Calculated properties

1. NaBiHf2O6 (P4/mmm): GGA-PBEsol (remark: doubtful) harmonic mean of the directional hole effective masses 1.622 m_0
2. beta-strontium carbodiimide: GGA-PBE harmonic mean of the directional hole effective masses 0.916 m_0